compound; symmetry; case; method; remark; γ_surf [J/m2]
Zr2CSe MAX phase; -; (10-11) surface plane; r2SCAN+rVV10; -; 2.10
Ti4TaMo; C2/m; (310) surface; DFT-r2SCAN; -; 2.16
MgAlON; R3m; (01-15) surface plane; r2SCAN+rVV10; may be polar; 2.65
Zr4Zn3; P6/mmm; (21-31) surface plane; DFT-r2SCAN; -; 1.77
Rh3SnBi2; Cmcm; (010) surface plane; DFT-r2SCAN; -; 1.02
HfIr; P21/m; (10-1) surface; DFT-r2SCAN; -; 2.01
Gd2Hg; I4/mmm; (001) surface; DFT-r2SCAN; -; 1.03
MoFeSi; Pnma; (101) surface plane; DFT-r2SCAN; -; 2.67
Nb5Cu; P4/mmm; (103) surface plane; DFT-PBEsol; -; 2.31
YHf3N4; P63/mmc; (10-10) surface plane; DFT-r2SCAN; -; 2.04
Fe2Co2Al; R-3m; (01-15) surface plane; DFT-r2SCAN; -; 2.40
LaSb2; Cmce; (201) surface; r2SCAN+rVV10; perhaps lowered by a distortion; 0.76
SrPd2Al; Pnma; (110) surface plane; DFT-r2SCAN; -; 0.90
LaPd2GaSi; P4/nmm; (101) surface plane; DFT-r2SCAN; -; 1.36
NiPd3; Pm-3m; (221) surface; DFT-r2SCAN; -; 1.66
NiTa2O6; P42/mnm; (100) surface; DFT-r2SCAN; -; 1.36
InTa7O19; P-6c2; (10-11) surface plane; DFT-r2SCAN; -; 1.21
HfOsGe; P-62m; (20-21) surface plane; DFT-r2SCAN; -; 2.01
Hf3Ni2Si3; Cmcm; (130) surface, no spin; DFT (LDA); -; 2.34
CdGaBO4; Pnma; (112) surface plane; DFT-r2SCAN; -; 0.99
pyrochlore Nd2Zr2O7; -; (111) surface plane; DFT-r2SCAN; may be polar; 1.58
CuAuGa2O4; P-6m2; (11-20) surface plane; DFT-r2SCAN; -; 1.15
K2ZnSe2; Ibam; (100) surface; r2SCAN+rVV10; -; 0.39
Hf2TiSi2; P4/mbm; (210) surface plane; DFT-PBEsol; -; 2.47